Calculated properties

- rhombohedral Ga4AlP5 [R3m, No. 160], (11-20) surface plane, 7.6 Å slab: revPBE (remark: doubtful: it includes the strain energy of another functional's geometry) γ_surf 0.70 J/m^2
- As4Te3Se3, free-standing 2D crystal: HSE06@PBE (remark: doubtful) E_vac − E_CBM 3.35 eV
- monoclinic TaNb3Se8 [P2/m, No. 10], neutral selenium vacancy (site 4 of 4), 24 atoms per supercell: r2SCAN+D3(BJ) electronic DOS in a window of about ±0.4 eV centered on the Fermi energy 0.565 states/eV per atom
- hexagonal FeCo2 [P-6m2, No. 187], (11-20) surface plane, 7.3 Å slab: DFT (PBEsol) largest atomic spin magnetic moment 2.893 μB
- orthorhombic Hf2ZrNbO8 [Amm2, No. 38], neutral oxygen vacancy (site 2 of 6), 24 atoms per supercell: DFT (PBEsol) (remark: doubtful) electronic DOS in a window of about ±0.4 eV centered on the Fermi energy 0.213 states/eV per atom
- monoclinic CoCrSi2 [P21, No. 4], (001) surface plane, 9.1 Å slab: MACE-MPA-0 (machine-learned potential) γ_surf 2.06 J/m^2
- monoclinic In2GaAl3P6 [Cm, No. 8]: PET-OMat-S (machine-learned potential) VRH shear modulus G 39.85 GPa, isotropic Young's modulus in the Voigt–Reuss–Hill (VRH) scheme 101.0 GPa, highest zone-center phonon frequency of the computed cell 408.8 1/cm, enthalpy of mixing ΔH_mix from the R3m end members GaAlP2 and InAlP2 -1.760 meV atom⁻¹, ν_H 0.267, empirically estimated Vickers hardness 6.017 GPa
- GeSi3O8 [C2], Sb substituting for Si (site 1 of 2), 1 in 12: DFT (PBEsol) total spin moment m_s of the cell 1 μB, largest atomic spin magnetic moment 0.194 μB
- ScSe, (110) film, about 12 Å thick, with Te for the outermost Se: DFT (PBEsol) work function φ 3.40 eV
- trigonal W3MoSSe7 [P3m1, No. 156], neutral tungsten vacancy (site 3 of 3), 36-atom supercell, referenced to the pure elements: rev-vdW-DF2 (remark: doubtful: it includes the strain energy of another functional's geometry) ΔE_f 4.90 eV
- tetragonal LiMg6GaO8 [P4/mmm, No. 123], substitutional gold on the magnesium site (site 2 of 3), 1 in every 12 substituted: r2SCAN0 computed energy separation between the highest filled and lowest empty states 2.351 eV, total spin moment m_s of the cell 1 μB, largest atomic spin magnetic moment 0.561 μB
- orthorhombic CaMgHfGe2 [Cmmm, No. 65]: DFT (PBEsol) computed E_gap 0.00 eV